Simulation summary

[PBE+D3(BJ)] ordered GaTe0.5Se0.125S0.375 in P3m1 (remark: doubtful: the cell and its end members may not have kept one structure): energy of mixing from Ga2TeSe and Ga2TeS in the P-6m2 structure = 1.367 meV/atom
[r²SCAN+D3(BJ)] ordered GaTe0.5Se0.375S0.125 in P3m1 (remark: doubtful: it includes the strain energy of another functional's geometry): energy of mixing from Ga2TeSe and Ga2TeS in the P-6m2 structure = 1.298 meV/atom